First-principles data

ZrO2 (space group Pca21), As_i defect by DFT (r2SCAN) (remark: the guest may have taken a host atom's site; this charge state isn't settled) → distance from the As atom to its nearest neighbour, Zr (charge -5) 2.49 Å